WBi7As8S24 [P1, #1] was studied in r2SCAN+rVV10, where its largest site-resolved magnetic moment equals 1.42 μB, its saturation magnetic polarisation J_s equals 0.00 T and its energy gain of the FM state over the most stable alternative spin configuration equals -21 meV per magnetic atom.